Computed values

H-loss channel forming TaHCl$_3$⁻ in DEA to gaseous TaH$_2$Cl$_3$
functional: B2GP-PLYP-D3(BJ)//ωB97X-D3(BJ)
remark: not checked against measurements
thermochemical threshold at 0 K: 0.97 eV

the gas-phase ion-pair formation e⁻ + ReS → Re⁺ + S⁻ + e⁻
functional: r²SCAN-D4//ωB97X-D3(BJ)
remark: not checked against measurements; a ground state's spin is unsure
thermochemical threshold at 0 K: 9.75 eV

dissociative electron attachment to gas-phase Zr(SiCl$_3$)Cl$_3$ producing ZrCl$_3$⁻ and SiCl$_3$
functional: ωB97M-V//ωB97X-D3(BJ)
remark: not checked against measurements; a ground state's spin is unsure
thermochemical threshold at 0 K: 1.03 eV

gas-phase dissociative electron attachment e⁻ + MgCl(OtBu) → MgCl + OtBu⁻
functional: B2GP-PLYP-D3(BJ)//ωB97X-D3(BJ)
remark: not checked against measurements
thermochemical threshold at 0 K: 2.33 eV

gas-phase dissociative electron attachment e⁻ + Ni(CO)3(CNMe) → Ni(CO)3 + CNMe⁻ (as loosely held pieces), CNMe: methyl isocyanide
functional: B2GP-PLYP-D3(BJ)//ωB97X-D3(BJ)
remark: not checked against measurements
thermochemical threshold at 0 K: 2.04 eV

gas-phase dissociative ionization e⁻ + InH2(NHtBu) → InH2 + NHtBu⁺ (rearranged) + 2 e⁻
functional: ωB97M-V//ωB97X-D3(BJ)
remark: not checked against measurements
thermochemical threshold at 0 K: 7.95 eV

N-loss channel forming CH⁻ in DEA to gaseous HCN, parent molecule: hydrogen cyanide
functional: CCSD(T)//ωB97X-D3(BJ)
remark: not checked against measurements
thermochemical threshold at 0 K: 8.31 eV

gas-phase dissociative electron attachment e⁻ + Ru(CO)3(thf) → Ru(CO)2(thf)⁻ + CO, thf: tetrahydrofuran
functional: PBE0-D3(BJ)//ωB97X-D3(BJ)
remark: not checked against measurements
thermochemical threshold at 0 K: 1.14 eV

the gas-phase dissociative electron attachment e⁻ + Nb(NtBu)Br → NbBr + NtBu⁻
functional: ωB97M-V//ωB97X-D3(BJ)
remark: not checked against measurements
thermochemical threshold at 0 K: 5.03 eV

Br-loss channel forming TiCl⁻ in DEA to gaseous TiClBr
functional: r²SCAN-D4//ωB97X-D3(BJ)
remark: not checked against measurements
thermochemical threshold at 0 K: 3.48 eV

gas-phase EI fragmentation pathway RuClBr + e⁻ → RuCl + Br⁺ + 2e⁻
functional: CCSD(T)//ωB97X-D3(BJ)
remark: not checked against measurements; includes a large, rough spin-orbit shift
thermochemical threshold at 0 K: 15.17 eV

OH⁻ formation from VO(OH)$_3$ by gas-phase DEA with loss of neutral VO(OH)$_2$
functional: CCSD(T)//ωB97X-D3(BJ)
remark: not checked against measurements; some of this molecule's thresholds have a large triples correction
thermochemical threshold at 0 K: 2.47 eV

TiF(OH)$_2$⁺ + OH⁻ channel in the electron-impact ion-pair dissociation of gas-phase TiF(OH)$_3$
functional: CCSD(T)//ωB97X-D3(BJ)
remark: not checked against measurements
thermochemical threshold at 0 K: 10.78 eV

gas-phase dissociative electron attachment e⁻ + ZnH(NEt2) → Zn(NEt2) + H⁻
functional: ωB97M-V//ωB97X-D3(BJ)
remark: not checked against measurements
thermochemical threshold at 0 K: 2.79 eV

Br⁻ + COBr⁺ ion-pair channel of gas-phase COBr$_2$ under electron impact
functional: r²SCAN-D4//ωB97X-D3(BJ)
remark: not checked against measurements
thermochemical threshold at 0 K: 7.58 eV

gas-phase ion-pair formation e⁻ + ZrF3(NMe2) → ZrF2(NMe2)⁺ + F⁻ + e⁻
functional: B2GP-PLYP-D3(BJ)//ωB97X-D3(BJ)
remark: not checked against measurements
thermochemical threshold at 0 K: 9.94 eV

gas-phase ion-pair formation e⁻ + ZrCpMe → ZrCp⁺ + CH3⁻ + e⁻
functional: PBE0-D3(BJ)//ωB97X-D3(BJ)
remark: not checked against measurements
thermochemical threshold at 0 K: 8.47 eV

gas-phase electron-impact dissociative ionization e + RuI$_3$ → RuI$_2$⁺ + I + 2e
functional: PBE0-D3(BJ)//ωB97X-D3(BJ)
remark: not checked against measurements; includes a large, rough spin-orbit shift; a ground state's spin is unsure
thermochemical threshold at 0 K: 10.42 eV

gas-phase negative ion formation via e⁻ + TaCl$_4$(NH$_2$) → TaCl$_3$(NH$_2$) + Cl⁻
functional: ωB97M-V//ωB97X-D3(BJ)
remark: not checked against measurements
thermochemical threshold at 0 K: 0.25 eV

the gas-phase dissociative electron attachment e⁻ + Ti(GeH3)Cl3 → TiCl3 + GeH3⁻
functional: PBE0-D3(BJ)//ωB97X-D3(BJ)
remark: not checked against measurements
thermochemical threshold at 0 K: 0.01 eV

gas-phase ion-pair formation e⁻ + InH3(NCMe) → InH3⁻ + MeCN⁺ + e⁻, NCMe: acetonitrile
functional: ωB97M-V//ωB97X-D3(BJ)
remark: not checked against measurements
thermochemical threshold at 0 K: 11.88 eV

the gas-phase dissociative ionization e⁻ + SiMe2(CF3) → SiMe(CF3)⁺ + CH3 + 2 e⁻
functional: r²SCAN-D4//ωB97X-D3(BJ)
remark: not checked against measurements
thermochemical threshold at 0 K: 11.41 eV

gas-phase dissociative ionization e⁻ + CuCl(C2Me2) → CuCl⁺ + MeC≡CMe + 2 e⁻, C2Me2: 2-butyne
functional: PBE0-D3(BJ)//ωB97X-D3(BJ)
remark: not checked against measurements
thermochemical threshold at 0 K: 11.76 eV

the gas-phase dissociative electron attachment e⁻ + SnCl3(acac) → SnCl2(acac)⁻ + Cl, acac: acetylacetonato
functional: B2GP-PLYP-D3(BJ)//ωB97X-D3(BJ)
remark: not checked against measurements
thermochemical threshold at 0 K: -0.01 eV